Computed values

bare W(110) surface, reaction SiH2(NEt2)2 → SiH2(NEt2)* + NEt2* (SiH2(NEt2)2 = bis(diethylamino)silane) at a full inhibitor layer of (dimethylamino)trimethylsilane (bound by SiMe3(NMe2) → SiC5H14N* + ½ H2; 2.0 per nm²), 1.48 nm² of surface per supercell by rev-vdW-DF2//r2SCAN+rVV10 (remark: not checked against measurements; other bonds change too; the inhibitors move aside, over an unknown barrier; the top may be a constrained point on the way into the layer) => transition-state energy (relative to the separated reactants) 0.11 eV, shift of the transition-state energy by the inhibitor (inhibited less uninhibited surface, each at its best site) 3.24 eV
amorphous HfO2 with 6.7 OH per nm², reaction O-H* + MoO2Cl2 → O-MoO2Cl* + HCl at a full inhibitor layer of trimethoxy(propyl)silane (bound by Si(nPr)(OMe)3 + H* → SiC5H13O2* + CH4O; 2.5 per nm²), less one molecule per cell,, 1.19 nm² cell by ωB97M-V//r2SCAN+rVV10 (remark: not checked against measurements; an unconfirmed saddle; one patch of a glass that a learned potential made) => transition-state energy (relative to the separated reactants) -0.53 eV, activation barrier (from the adsorbed state) 0.99 eV, shift of the transition-state energy by the inhibitor (inhibited less uninhibited surface, each at its best site) 0.56 eV
clean TiN(100), reaction WCl5 → WCl4* + Cl* at a full inhibitor layer of aniline (bound by aniline → C6H6N* + ½ H2; 4.5 per nm²), 1.78 nm² of surface per supercell by r2SCAN+rVV10 (remark: not checked against measurements; the top may be a constrained point on the way into the layer) => transition-state energy (relative to the separated reactants) 0.69 eV, shift of the transition-state energy by the inhibitor (inhibited less uninhibited surface, each at its best site) 5.58 eV
amorphous SiO2 with 4.1 OH per nm², reaction [C4H10O2Si]H* + MoCl5 → [C4H10O2Si]MoCl4* + HCl at a full inhibitor layer of butyltrihydroxysilane (bound by Si(nBu)(OH)3 + H* → SiC4H11O2* + H2O; 2.8 per nm²), 1.45 nm² cell by optB88-vdW//r2SCAN+rVV10 (remark: not checked against measurements; an unconfirmed saddle; one patch of a glass that a learned potential made; the slab has a lower form) => transition-state energy (relative to the separated reactants) -0.28 eV, activation barrier (from the adsorbed state) 0.95 eV
bare Cu(111), reaction Ru(dmbd)(CO)3 → Ru(dmbd)(CO)2* + CO* (Ru(dmbd)(CO)3 = tricarbonyl(2,3-dimethylbutadiene)ruthenium) at a full inhibitor layer of acetic acid (bound by AcOH → C2H3O2* + ½ H2; 6.7 per nm²), 1.48 nm² cell by optB88-vdW//r2SCAN+rVV10 (remark: not checked against measurements; a higher saddle may lie on the way; a surface atom is drawn up, over an unknown barrier; from a constrained structure, not a true saddle) => transition-state energy (relative to the separated reactants) 1.38 eV, activation barrier (from the adsorbed state) 1.95 eV
amorphous Si3N4 with 4.3 NH2 and 4.3 NH per 100 Å² of surface, reaction Ru(tmm)(CO)3 → Ru(tmm)(CO)2* + CO (Ru(tmm)(CO)3 = tricarbonyl(trimethylenemethane)ruthenium) at a full inhibitor layer of benzoic acid (bound by PhCOOH + NH2* → C7H5O2* + NH3; 4.3 per nm²), 1.16 nm² of surface per supercell by HSE06-D3(BJ)//r2SCAN+rVV10 (remark: not checked against measurements; from a constrained structure, not a true saddle; its edge-sharing tetrahedra may be unusually reactive; one patch of a glass that a learned potential made; the slab has a lower form) => transition-state energy (relative to the separated reactants) 5.03 eV, activation barrier (from the adsorbed state) 5.56 eV, shift of the transition-state energy by the inhibitor (inhibited less uninhibited surface, each at its best site) 4.19 eV
bare Mo(110) surface, reaction [C4H9S]* + Mo(cht)(CO)3 → [C4H9S]Mo(cht)(CO)2* + CO (Mo(cht)(CO)3 = tricarbonyl(cycloheptatriene)molybdenum) at a full inhibitor layer of butanethiol (bound by BuSH → C4H9S* + ½ H2; 5.9 per nm²), less one molecule per cell,, 1.54 nm² of surface per supercell by optB88-vdW//r2SCAN+rVV10 (remark: not checked against measurements; a structure isn't fully relaxed; from a constrained structure, not a true saddle) => transition-state energy (relative to the separated reactants) 4.16 eV, activation barrier (from the adsorbed state) 5.07 eV
amorphous Al2O3 with 7.2×10¹⁴ OH/cm², reaction Ta(NMe2)5 → Ta(NMe2)4* + NMe2* (Ta(NMe2)5 = pentakis(dimethylamido)tantalum), 1.11 nm² of surface per supercell by rev-vdW-DF2//r2SCAN+rVV10 (remark: r2SCAN+rVV10 missed its lab check on barriers; a higher saddle may lie on the way; a lower path may exist; crowded by its periodic images; one patch of a glass that a learned potential made; other bonds change too; the slab has a lower form) => transition-state energy (relative to the separated reactants) 1.42 eV
bare Ru(0001) surface, reaction [C6H15O3Si]* + HfCp(NMe2)3 → NMe2* + [C6H15O3Si]Hf(C5H5)(NMe2)2* (HfCp(NMe2)3 = (cyclopentadienyl)tris(dimethylamido)hafnium) at a full inhibitor layer of trimethoxy(propyl)silane (bound by Si(nPr)(OMe)3 → SiC6H15O3* + ½ H2; 1.9 per nm²), 1.57 nm² of surface per supercell by r2SCAN+rVV10 (remark: not checked against measurements; an unconfirmed saddle) => transition-state energy (relative to the separated reactants) 1.69 eV, activation barrier (from the adsorbed state) 2.48 eV